DFT results

Formula & Space group & System & Functional & Remark & Result \\
\hline
LaScGa2 & P4/mmm & - & PET-MAD-S 1.6 (machine-learned potential) & - & stiffness matrix element C11 51.95 GPa; stiffness matrix element C12 68.46 GPa; stiffness matrix element C13 52.73 GPa; stiffness matrix element C33 99.51 GPa; stiffness matrix element C44 35.04 GPa \\
NaRa2O6Br & Fm-3m & using the NaRa2O6I cell parameters & DFT-PBEsol & doubtful & total (electronic + ionic) dielectric constant 15.4 \\
GeZr2O6 & Cm & - & DFT (r2SCAN) & - & total (electronic + ionic) dielectric constant 22.8 \\
K2PdPt2Te4 & Fmmm & - & hybrid DFT (HSE06) & - & average volume per atom 32.0 A^3/atom \\
Cd2Hg3SSeTe3 & Cm & - & DFT (r2SCAN) & - & density 6.858 g/cm³; average nearest-neighbor distance 2.690 Å; lattice parameter along the a axis 23.37 Å; lattice parameter b 4.496 Å; lattice parameter c 6.316 Å; conventional unit cell angle β 105.6 ° \\
Y6Ge3SeS2 & C2/m & - & HISS & - & calculated band-gap energy 0.00 eV \\
In2AlGaTe3Se & Cm & - & PET-MAD-S 1.6 (machine-learned potential) & - & average volume per atom 31.3 A^3/atom \\
AgCuZnSiTe4 & I-4 & - & DFT (r2SCAN) & - & average volume per atom 28.2 A^3/atom \\
AuAlS2 & R-3m & - & DFT (LDA) & without LO-TO splitting & highest-frequency Γ mode without LO–TO splitting 489 1/cm \\
B3AlN4 & Cm & - & DFT-PBEsol & without LO-TO splitting & highest-frequency Γ mode without LO–TO splitting 1030 1/cm \\
ScGe2InSeS4 & Cm & - & hybrid DFT (HSE06) & - & calculated band-gap energy 0.57 eV \\
In7AlP8 & F-43m & on the lattice of In7AlAs8 & TASK & - & calculated band-gap energy 1.42 eV \\
clausthalite (lead selenide) & - & - & HSEsol & - & maximum phonon frequency at Γ (simulation cell) 154.3 1/cm \\
Cd2Zn2STe2Se & Pm & - & BEEF-vdW & - & lowest q = 0 optical phonon frequency ν_opt (minus sign if imaginary) 18.15 1/cm \\
MoPt3 & Pmmn & - & HISS & - & average volume per atom 14.8 A^3/atom \\
SrLaZnNbO6 & P1 & - & SevenNet-0 (machine-learned potential) & - & B_0 130 GPa \\